{"formula": "Al1 O4 V1", "sg": "F-43m, no. 216", "case": "ruthenium-for-vanadium substitution, 1 in every 4 substituted", "xc": "DFT-HSE06", "theoretical electronic gap between occupied and empty levels [eV]": 2.044, "total spin magnetic moment of the cell [μB]": 1, "maximum local spin moment [μB]": 0.509}